Computed values

[r2SCAN+U] dysprosium manganite (DyMnO3) (Pnma), at 600 kelvin: frequency at which the normalised accumulated lattice thermal conductivity reaches 50% = 68 1/cm, frequency at which the normalised accumulated lattice thermal conductivity reaches 90% = 406 1/cm
[DFT (r2SCAN)] Ca3Mg2Cu2As4 (calcium magnesium copper arsenide) (P-3m1), at 300 kelvin: frequency at which the normalised accumulated lattice thermal conductivity reaches 50% = 67 1/cm, frequency at which the normalised accumulated lattice thermal conductivity reaches 90% = 131 1/cm
[r2SCAN+rVV10] cadmium diarsenide (CdAs2) (P41212), at 600 kelvin: frequency at which the normalised accumulated lattice thermal conductivity reaches 50% = 25 1/cm, frequency at which the normalised accumulated lattice thermal conductivity reaches 90% = 82 1/cm
[DFT (r2SCAN)] MgCdS2 (magnesium cadmium sulfide) (P-4m2), at 300 kelvin: frequency at which the normalised accumulated lattice thermal conductivity reaches 50% = 42 1/cm, frequency at which the normalised accumulated lattice thermal conductivity reaches 90% = 124 1/cm
[DFT (r2SCAN)] AgCoCr4Se8 (silver cobalt chromium selenide) (F-43m), at 300 kelvin: frequency at which the normalised accumulated lattice thermal conductivity reaches 50% = 32 1/cm, frequency at which the normalised accumulated lattice thermal conductivity reaches 90% = 97 1/cm
[r2SCAN+rVV10] RbAuBr4 (P21/c), at 300 K: frequency at which the normalised accumulated lattice thermal conductivity reaches 50% = 19 1/cm, frequency at which the normalised accumulated lattice thermal conductivity reaches 90% = 49 1/cm
[r2SCAN+U] Mg31NiO32 (magnesium nickel oxide) (Pm-3m), at 300 kelvin: frequency at which the normalised accumulated lattice thermal conductivity reaches 50% = 73 1/cm, frequency at which the normalised accumulated lattice thermal conductivity reaches 90% = 347 1/cm
[DFT (r2SCAN)] Zn2SnSiN4 (Pmn21), at 600 kelvin: frequency at which the normalised accumulated lattice thermal conductivity reaches 50% = 70 1/cm, frequency at which the normalised accumulated lattice thermal conductivity reaches 90% = 115 1/cm
[DFT (r2SCAN)] CuTaO3F (P-1), at 300 kelvin: frequency at which the normalised accumulated lattice thermal conductivity reaches 50% = 55 1/cm, frequency at which the normalised accumulated lattice thermal conductivity reaches 90% = 212 1/cm
[r2SCAN+rVV10] CuIn5Te8 (copper indium telluride) (P-42m), at 600 kelvin: frequency at which the normalised accumulated lattice thermal conductivity reaches 50% = 25 1/cm, frequency at which the normalised accumulated lattice thermal conductivity reaches 90% = 52 1/cm
[DFT (r2SCAN)] CdBe2Se3 (cadmium beryllium selenide) (Fdd2), at 300 kelvin: frequency at which the normalised accumulated lattice thermal conductivity reaches 50% = 33 1/cm, frequency at which the normalised accumulated lattice thermal conductivity reaches 90% = 108 1/cm
[DFT (r2SCAN)] Y2CuB4O10 (P21/c), at 600 kelvin: frequency at which the normalised accumulated lattice thermal conductivity reaches 50% = 80 1/cm, frequency at which the normalised accumulated lattice thermal conductivity reaches 90% = 611 1/cm
[r2SCAN+rVV10] YBiSe3 (yttrium bismuth selenide) (R3m), at 600 kelvin: frequency at which the normalised accumulated lattice thermal conductivity reaches 50% = 33 1/cm, frequency at which the normalised accumulated lattice thermal conductivity reaches 90% = 87 1/cm
[DFT (r2SCAN)] Li3AsO4 (Pmn21), at 600 K: frequency at which the normalised accumulated lattice thermal conductivity reaches 50% = 84 1/cm, frequency at which the normalised accumulated lattice thermal conductivity reaches 90% = 244 1/cm
[DFT (r2SCAN)] BaAlSi5O2N7 (P1), at 600 K: frequency at which the normalised accumulated lattice thermal conductivity reaches 50% = 197 1/cm, frequency at which the normalised accumulated lattice thermal conductivity reaches 90% = 513 1/cm
[DFT (r2SCAN)] iron(III) selenide (Fe2Se3) (C2/m), at 300 kelvin: frequency at which the normalised accumulated lattice thermal conductivity reaches 50% = 44 1/cm, frequency at which the normalised accumulated lattice thermal conductivity reaches 90% = 135 1/cm
[r2SCAN+rVV10] K2B2Se7 (C2/c), at 600 kelvin: frequency at which the normalised accumulated lattice thermal conductivity reaches 50% = 24 1/cm, frequency at which the normalised accumulated lattice thermal conductivity reaches 90% = 93 1/cm
[r2SCAN+U] MgFeGe2O6 (C2/c), at 600 kelvin: frequency at which the normalised accumulated lattice thermal conductivity reaches 50% = 70 1/cm, frequency at which the normalised accumulated lattice thermal conductivity reaches 90% = 201 1/cm
[DFT (r2SCAN)] MgHf2O5 (magnesium hafnium oxide) (Cmcm), at 600 kelvin: frequency at which the normalised accumulated lattice thermal conductivity reaches 50% = 50 1/cm, frequency at which the normalised accumulated lattice thermal conductivity reaches 90% = 172 1/cm
[DFT (r2SCAN)] Ba3Er2Cu2PtO10 (C2/m), at 600 kelvin: frequency at which the normalised accumulated lattice thermal conductivity reaches 50% = 49 1/cm, frequency at which the normalised accumulated lattice thermal conductivity reaches 90% = 184 1/cm
[DFT (r2SCAN)] Zn3MnS4 (zinc manganese sulfide) (P3m1), at 600 kelvin: frequency at which the normalised accumulated lattice thermal conductivity reaches 50% = 47 1/cm, frequency at which the normalised accumulated lattice thermal conductivity reaches 90% = 110 1/cm
[DFT (r2SCAN)] CaMg(PO4)F (C2/c), at 300 kelvin: frequency at which the normalised accumulated lattice thermal conductivity reaches 50% = 137 1/cm, frequency at which the normalised accumulated lattice thermal conductivity reaches 90% = 448 1/cm
[DFT (r2SCAN)] MnGa2S4 (P-42m), at 300 K: frequency at which the normalised accumulated lattice thermal conductivity reaches 50% = 52 1/cm, frequency at which the normalised accumulated lattice thermal conductivity reaches 90% = 103 1/cm
[DFT (r2SCAN)] Zn2AlAsO6 (C2/c), at 600 kelvin: frequency at which the normalised accumulated lattice thermal conductivity reaches 50% = 63 1/cm, frequency at which the normalised accumulated lattice thermal conductivity reaches 90% = 170 1/cm
[DFT (r2SCAN)] GaAl2N3 (gallium aluminum nitride) (Cc), at 300 kelvin: frequency at which the normalised accumulated lattice thermal conductivity reaches 50% = 100 1/cm, frequency at which the normalised accumulated lattice thermal conductivity reaches 90% = 219 1/cm
[DFT (r2SCAN)] Sr2CoN2 (I4/mmm), at 600 K: frequency at which the normalised accumulated lattice thermal conductivity reaches 50% = 84 1/cm, frequency at which the normalised accumulated lattice thermal conductivity reaches 90% = 152 1/cm
[DFT (r2SCAN)] Ti2CN (P4/mmm), at 600 kelvin: frequency at which the normalised accumulated lattice thermal conductivity reaches 50% = 171 1/cm, frequency at which the normalised accumulated lattice thermal conductivity reaches 90% = 358 1/cm
[DFT (r2SCAN)] DyCuS2 (dysprosium copper sulfide) (Pnma), at 300 kelvin: frequency at which the normalised accumulated lattice thermal conductivity reaches 50% = 37 1/cm, frequency at which the normalised accumulated lattice thermal conductivity reaches 90% = 87 1/cm
[r2SCAN+U] FeSiP3O11 (R-3c), at 600 kelvin: frequency at which the normalised accumulated lattice thermal conductivity reaches 50% = 63 1/cm, frequency at which the normalised accumulated lattice thermal conductivity reaches 90% = 268 1/cm
[DFT (r2SCAN)] BaPr2MnS5 (barium praseodymium manganese sulfide) (I4/mcm), at 300 kelvin: frequency at which the normalised accumulated lattice thermal conductivity reaches 50% = 40 1/cm, frequency at which the normalised accumulated lattice thermal conductivity reaches 90% = 143 1/cm
[r2SCAN+rVV10] BaSrAuP (barium strontium gold phosphide) (F-43m), at 300 kelvin: frequency at which the normalised accumulated lattice thermal conductivity reaches 50% = 49 1/cm, frequency at which the normalised accumulated lattice thermal conductivity reaches 90% = 161 1/cm
[r2SCAN+U] Cu2NiO3 (copper nickel oxide) (Pmmn), at 300 kelvin: frequency at which the normalised accumulated lattice thermal conductivity reaches 50% = 57 1/cm, frequency at which the normalised accumulated lattice thermal conductivity reaches 90% = 201 1/cm